First-principles data

1. intermetallic AgScInAl (Pmmm, #47), uniaxial strain ε = -0.75% along [010]: MACE-MPA-0 (machine-learned potential) cell volume per atom 19.6 A^3/atom
2. intermetallic RuIn3 (P42/mnm, #136), (110) biaxial strain, ε = -0.75%: PET-MAD-S 1.6+D3(BJ) (machine-learned potential) cell volume per atom 21.8 A^3/atom
3. Co3CuNi4 (P4/mmm): r²SCAN net magnetic moment μ 1.02 μB/atom
4. Bi2S2Te (Immm, #71): rev-vdW-DF2 GH 9.19 GPa, Hill-averaged Young's modulus 25.36 GPa, ν (Hill average) 0.379, vL (polycrystal) 2.814 km/s, transverse acoustic velocity vT in polycrystalline form 1.240 km/s
5. SbIn3O6 (P21/m, #11): GGA-PBEsol (remark: doubtful: it relaxed to a cell whose proportions differ from the given one's by over 8%) ΔEf -1.49 eV/atom
6. Zr4S2Se5Te (P3m1, #156), (0001) biaxial strain, ε = -1%: SOGGA electronic density of states near the Fermi level (within about 0.4 eV) 0.208 states/eV per atom
7. Ag2MnTeO6 (R3): PBE0-1/3 net magnetic moment μ 0.30 μB/atom
8. HfRb2Cl4Br2 (C2/m, #12): r²SCAN cell volume per atom 31.0 A^3/atom